{"compound": "SrSc2S4", "space_group": "Pnma", "method": "DFT-r2SCAN", "heat of formation [eV per atom]": -2.31}
{"compound": "Cu4In", "space_group": "Imma", "method": "DFT-r2SCAN", "heat of formation [eV per atom]": 0.02}
{"compound": "Sr2CrMoO6", "space_group": "I4/m", "method": "DFT-r2SCAN", "heat of formation [eV per atom]": -2.77}
{"compound": "CrB-type NiB", "lab value": "formation enthalpy -46.4 kJ/mol (orthorhombic, 298 K)", "method": "r2SCAN+rVV10", "heat of formation [eV per atom]": -0.26}
{"compound": "Nb24Al8BC16F", "space_group": "P-6m2", "system": "spin-unpolarized", "method": "DFT-r2SCAN", "heat of formation [eV per atom]": -0.60}
{"compound": "Mg3Rh4As", "space_group": "Im-3m", "method": "DFT-r2SCAN", "heat of formation [eV per atom]": -0.59}
{"compound": "La6As5Se", "space_group": "C2/m", "method": "DFT-r2SCAN", "heat of formation [eV per atom]": -1.95}
{"compound": "Sc4ZrO", "space_group": "C2/c", "method": "r2SCAN+rVV10", "heat of formation [eV per atom]": -1.07}
{"compound": "ZnGa2GeN4", "space_group": "I-42m", "method": "DFT-r2SCAN", "heat of formation [eV per atom]": -0.49}
{"compound": "TaWB", "space_group": "C2/m", "system": "no spin", "method": "DFT-r2SCAN", "heat of formation [eV per atom]": -0.46}
{"compound": "Cr23C6-type Co23B6", "method": "DFT-r2SCAN", "heat of formation [eV per atom]": -0.09}
{"compound": "LiCaAsO4", "space_group": "Cmcm", "method": "DFT-r2SCAN", "heat of formation [eV per atom]": -2.31}
{"compound": "WCr", "space_group": "Cmmm", "method": "DFT-r2SCAN", "heat of formation [eV per atom]": 0.17}
{"compound": "La3Zn2", "space_group": "I4/mmm", "method": "DFT-r2SCAN", "heat of formation [eV per atom]": -0.27}
{"compound": "MnSi2", "space_group": "P4/mmm", "system": "spin-unpolarized", "method": "DFT-r2SCAN", "heat of formation [eV per atom]": -0.16}
{"compound": "Cu5Au4Ga", "space_group": "P-1", "method": "DFT-r2SCAN", "heat of formation [eV per atom]": -0.06}
{"compound": "BaCu2GeSe4", "space_group": "P3121", "method": "DFT-r2SCAN", "heat of formation [eV per atom]": -0.85}
{"compound": "Ta4Nb2W3", "space_group": "P-3m1", "method": "DFT-r2SCAN", "heat of formation [eV per atom]": -0.06}
{"compound": "Sr2ScRuO6", "space_group": "C2/m", "method": "r2SCAN+rVV10", "heat of formation [eV per atom]": -2.85}
{"compound": "AuGeTe", "space_group": "Pca21", "method": "DFT-r2SCAN", "heat of formation [eV per atom]": -0.03}
{"compound": "Al2CS", "space_group": "I-42d", "method": "HSEsol", "heat of formation [eV per atom]": -0.68}
{"compound": "Ti3SnN", "space_group": "Cmcm", "method": "DFT-r2SCAN", "heat of formation [eV per atom]": -1.08}
{"compound": "Hg2ZnS3", "space_group": "Cmc21", "method": "r2SCAN+rVV10", "heat of formation [eV per atom]": -0.46}
{"compound": "Sr2GeSe4", "space_group": "Ama2", "method": "DFT-r2SCAN", "heat of formation [eV per atom]": -1.51}